formula, system, functional, remark, one-sigma scatter of initial-state 1s BE shifts among In atoms [eV], "min. In 1s ΔEB (initial state, vs. mean) [eV]", maximum initial-state In 1s binding-energy shift relative to the mean over these atoms [eV]
"In-Ga-Zn oxide (amorphous, 1:3:6 metal atomic ratio)", "7 In atoms, defect-free, quenched sample 4", DFT (r2SCAN), not checked against measurements; a learned potential made the glass, 0.24, -0.32, 0.45
low-density a-InGaZnO4 (ρ = 5.53 g/cm³), "24 In atoms, defect-free, quenched sample 8", DFT (r2SCAN), not checked against measurements; a learned potential made the glass, 0.31, -0.69, 0.53
"In-Ga-Zn oxide (amorphous, 1:1:2 metal atomic ratio)", "18 In atoms, defect-free, quenched sample 6", DFT (r2SCAN), not checked against measurements; a learned potential made the glass, 0.30, -0.52, 0.56
"In-Ga-Zn oxide (amorphous, 1:3:2 metal atomic ratio)", "12 In atoms, defect-free, quenched sample 5", DFT (r2SCAN), not checked against measurements; a learned potential made the glass, 0.26, -0.41, 0.43